Calculated properties

At the r²SCAN level, the orthorhombic CoTe2(110) surface shows a work function Φ of 5.09 eV.
At the HSE level, Si11As4 [#216] shows a theoretical energy band gap of 1.05 eV.
According to r2SCAN+rVV10, CsPbCu4Br7 [#216] has a bulk modulus B of 37 GPa.
At the r²SCAN level, ErGa3 [#221] shows a calculated density of 8.41 g cm⁻³, a signed distance to the hull of all other phases (positive above) of 16 meV per atom and a total density of states (TDOS) at EF of 0.42 per eV per atom.
According to r2SCAN+rVV10, CsSnCl3 [#160] has a net magnetic moment μ of 0.00 Bohr magnetons per atom.
At the r²SCAN level, the Hf2Al3(311) surface [#43] shows a surface formation energy of 2.09 J/m2.
At the r²SCAN level, the Au3Hg(10-10) surface [#164] shows a work function Φ of 4.78 eV.
According to r2SCAN+U, the FeSbO3(102) surface [#62] (remark: perhaps lowered by a distortion) has a surface formation energy of 0.24 J/m2.
At the r2SCAN+U level, Mg6NiO8 [#225] shows a net magnetic moment μ of 0.00 Bohr magnetons per atom.
According to strained cells' levels (r2SCAN, without spin-orbit coupling), Ca2Sn [Pnma] (temperature: 600, bands: hse06, carriers: electrons, doping: 19) has an electron deformation potential of 2.3 eV.
According to r2SCAN+rVV10, the LuBiSe2(01-12) surface [#166] has a work function Φ of 4.39 eV.
At the DD-r2SCANH with spin-orbit coupling level, MgRh2S4 [Fd-3m] shows an offset of the lowest direct gap above the band gap computed with DD-r²SCANH of 0.04 eV.